Simulation summary

At the r2SCAN on HSE06 geometries level, K on the Ga site in wurtzite GaN (charge +1, spin 3/2, about Cs symmetry, nucleus: Ga with 4 N at 1.93 to 1.95 Å, 1.95 Å from the atom with the most spin, mean of 2 alike) (remark: a state with opposed spins is lower; the ground state is unsure; the isotropic part lacks core polarization; in a test radical the isotropic part was over 25% off the all-electron value) shows a ⁶⁹Ga isotropic hyperfine coupling of -29.3 MHz and a ⁶⁹Ga anisotropic hyperfine parameter b (A∥ = a + 2b) of 0.56 MHz.